DFT results

[HSE06+D3] C8H12S4 (P-1) (remark: doubtful): hole mass (harmonic mean over directions) = 2.244 m_e
[rev-vdW-DF2] CaAt2 (P-3m1), +1% biaxial strain in the (0001) plane: hole mass (harmonic mean over directions) = 0.489 m_e, energy relative to the unstrained cell = 0.780 meV/atom, mean in-plane stress, positive in tension = 0.300 GPa